r²SCAN gives neutral In_Hf (next to 2 Hf, 2 In and 10 Zn) in orthorhombic Hf2Zn3In (space group Fmmm) (36-atom cell) an average outward displacement of the defect's nearest neighbors of 0.047 Å and a greatest distance moved by any host atom of 0.132 Å.

r²SCAN predicts that neutral Fe_Mn in tetragonal FeMnAl2 (space group P4/mmm) (32-atom cell) (remark: doubtful) has an average outward displacement of the defect's nearest neighbors of -0.033 Å and a greatest distance moved by any host atom of 0.083 Å.

r2SCAN+D3(BJ) gives neutral V_Se (site 3 of 8) in trigonal Ta2Sn3S2Se8 (space group P3m1) (45-atom cell) an average outward displacement of the defect's nearest neighbors of 0.421 Å and a greatest distance moved by any host atom of 0.512 Å.

r²SCAN predicts that neutral I_Pb (site 2 of 3) in monoclinic Pb3TeO4I2 (space group C2) (30-atom cell) has an average outward displacement of the defect's nearest neighbors of 0.296 Å and a greatest distance moved by any host atom of 0.314 Å.

r²SCAN predicts that neutral B_Al (site 1 of 5) in trigonal Al5BN3As3 (space group P3m1) (48-atom cell) (remark: doubtful: the result may have an error that comes from the set-up or the analysis) has an average outward displacement of the defect's nearest neighbors of -0.424 Å.

r²SCAN gives neutral K_La in tetragonal KLaFe2O6 (space group P4/mmm) (40-atom cell) an average outward displacement of the defect's nearest neighbors of 0.082 Å and a greatest distance moved by any host atom of 0.089 Å.

rVV10 gives neutral S_Hf (next to 4 S and 2 Se) in triclinic Hf2VS3Se3 (space group P1) (36-atom cell) an average outward displacement of the defect's nearest neighbors of 0.001 Å and a greatest distance moved by any host atom of 0.295 Å.

r²SCAN gives a neutral Ru-on-Ir antisite in RuIrO4 (space group Cmmm) (24-atom cell) an average outward displacement of the defect's nearest neighbors of -0.015 Å and a greatest distance moved by any host atom of 0.021 Å.

r²SCAN gives a neutral Hf vacancy (site 3 of 3) in Hf6NbC7 (space group R-3m) (42-atom cell) an average outward displacement of the defect's nearest neighbors of 0.122 Å and a greatest distance moved by any host atom of 0.126 Å.

r2SCAN+D3(BJ) predicts that a neutral Se-on-Sn antisite (site 2 of 2) in Ta2Sn3Se10 (space group P-1) (30-atom cell) has an average outward displacement of the defect's nearest neighbors of -0.032 Å and a greatest distance moved by any host atom of 0.054 Å.

r²SCAN gives neutral V_Hf in rhombohedral Hf2ZnC (space group R-3m) (28-atom cell) an average outward displacement of the defect's nearest neighbors of 0.124 Å and a greatest distance moved by any host atom of 0.255 Å.

r²SCAN gives neutral V_Co (14-fold site) in rhombohedral Ti4Co3Pd (space group R-3m) (32-atom cell) (remark: doubtful) an average outward displacement of the defect's nearest neighbors of -0.007 Å and a greatest distance moved by any host atom of 0.177 Å.

r²SCAN predicts that a neutral Rb vacancy in Rb2Ag2ZrSe2Te2 (space group C2) (36-atom cell) has an average outward displacement of the defect's nearest neighbors of -0.039 Å and a greatest distance moved by any host atom of 0.392 Å.

PBEsol predicts that neutral V_Fe in tetragonal Fe2CoGe (space group P4/mmm) (32-atom cell) has an average outward displacement of the defect's nearest neighbors of -0.033 Å and a greatest distance moved by any host atom of 0.072 Å.

PBEsol gives neutral V_Zn (next to 5 Ag, 2 La and 5 Zn) in monoclinic LaAg5Zn7 (space group C2) (26-atom cell) an average outward displacement of the defect's nearest neighbors of -0.036 Å and a greatest distance moved by any host atom of 0.876 Å.

PBEsol gives neutral V_Bi (site 1 of 4) in tetragonal Ca4Ag3Bi8 (space group P-4m2) (30-atom cell) an average outward displacement of the defect's nearest neighbors of -0.024 Å and a greatest distance moved by any host atom of 0.662 Å.

r²SCAN gives neutral V_Ge (5-fold site) in tetragonal Sr2Pt4AlGe3 (space group P-4m2) (30-atom cell) an average outward displacement of the defect's nearest neighbors of 0.043 Å and a greatest distance moved by any host atom of 0.493 Å.

r²SCAN gives neutral Al_Ga (next to 4 N) in rhombohedral Ga5AlN4P2 (space group R3) (24-atom cell) an average outward displacement of the defect's nearest neighbors of -0.056 Å and a greatest distance moved by any host atom of 0.063 Å.

r²SCAN gives neutral V_Ta (site 2 of 3) in trigonal Ta3Nb3W2C4 (space group P3m1) (48-atom cell) an average outward displacement of the defect's nearest neighbors of 0.003 Å and a greatest distance moved by any host atom of 0.099 Å.

r²SCAN predicts that a neutral As-on-P antisite in Y4AsP2 (space group P21/m) (28-atom cell) has an average outward displacement of the defect's nearest neighbors of 0.050 Å and a greatest distance moved by any host atom of 0.287 Å.

r²SCAN gives neutral V_Cu in rhombohedral Zr4CuC2N (space group R-3m) (32-atom cell) an average outward displacement of the defect's nearest neighbors of -0.020 Å and a greatest distance moved by any host atom of 0.032 Å.

r²SCAN gives a neutral Pt vacancy (site 2 of 5) in Pt12Pd3Ga (space group P4/mmm) (32-atom cell) an average outward displacement of the defect's nearest neighbors of -0.057 Å and a greatest distance moved by any host atom of 0.093 Å.

r²SCAN gives neutral V_Al in tetragonal TaCu2Al (space group P4mm) (32-atom cell) an average outward displacement of the defect's nearest neighbors of -0.040 Å and a greatest distance moved by any host atom of 0.100 Å.

r²SCAN gives neutral V_Se (site 2 of 4) in triclinic Cd7HgS4Se4 (space group P1) (32-atom cell) an average outward displacement of the defect's nearest neighbors of -0.270 Å and a greatest distance moved by any host atom of 0.757 Å.